First-principles data

crystal	space group	functional	result
KRb3Al4As4O2	P1	HSE06	theoretical density 3.625 g/cm^3; average nearest-neighbour interatomic distance 2.381 Å; a-axis lattice constant 6.176 Å; b-axis length 7.645 Å; cell parameter along the c axis 8.062 Å; mean interatomic distance between rubidium and its 12 nearest neighbouring atoms 3.536 Å
Ag2CdGeTeS3	P1	HSE06	theoretical density 5.108 g/cm^3; average nearest-neighbour interatomic distance 2.399 Å; a-axis lattice constant 5.939 Å; b-axis length 6.040 Å; cell parameter along the c axis 6.986 Å; mean interatomic distance between tellurium and its 4 nearest neighbouring atoms 2.733 Å
Zn3SnSi2O9	C2	HSE06	theoretical density 3.990 g/cm^3; average nearest-neighbour interatomic distance 1.748 Å; a-axis lattice constant 8.197 Å; b-axis length 8.534 Å; cell parameter along the c axis 6.340 Å; conventional unit-cell parameter β 104.9 °
NbWO5	P4/nmm	r²SCAN	theoretical density 5.977 g/cm^3